Q: What does PBEsol give for K2NaInF6 (Fm-3m)?
A: The B0 is 43 GPa.

Q: What does PET-MAD-S 1.6 (machine-learned potential) give for tetragonal In4P3As (P-4m2)?
A: The formation energy is -0.4 eV/atom.

Task: estimate the EAM (force field) result for cubic W7Ta (Im-3m).
Answer: volume per atom 16 Å³ per atom

Task: estimate the PBE result for trigonal Zn2CaSb2 (P-3m1) (remark: doubtful).
Answer: density of states within about 0.2 eV of the Fermi energy 0.044 states/eV per atom